We ran PBE+U on a 2D form of S<sub>2</sub>V (+2% biaxial strain in its plane) and found that its largest single-site spin moment (m<sub>max</sub>) is 1.126 μ_B. When Cl<sub>4</sub>Li<sub>2</sub>Ni (space group Cmmm, No. 65) is calculated with GGA-PBEsol, the largest single-site spin moment (m<sub>max</sub>) is 1.451 μ_B.